## β-Si3N4, interstitial tantalum (Ta_i), charge +2, spin 3/2, about S6 symmetry, nucleus: N with 3 Si at 1.70 to 1.74 Å, 4.47 Å from the atom with the most spin, mean of 6 alike
PBEsol on HSE06 geometries results
isotropic hyperfine parameter A_iso of ¹⁴N: 0.64 MHz
b(¹⁴N) in A∥ = a + 2b: 0.12 MHz
¹⁴N quadrupole coupling constant e²qQ/h: -2.23 MHz
atomic spin population (Voronoi partitioning): 0.004 electrons